Calculated properties

- Cd5Cu2 in No. 194, +1.5% uniaxial strain along [0001], other dimensions held: PBE+D3(BJ) DOS near E_F (about ±0.4 eV) 0.240 states/eV per atom
- Al8C3N4 in No. 166, at 5 GPa: PBEsol DOS near E_F (about ±0.4 eV) 0.094 states/eV per atom
- CoNiPt6Si8 in No. 8: LDA DOS near E_F (about ±0.4 eV) 0.256 states/eV per atom
- WSeTe in Pm: r2SCAN DOS near E_F (about ±0.4 eV) 0.247 states/eV per atom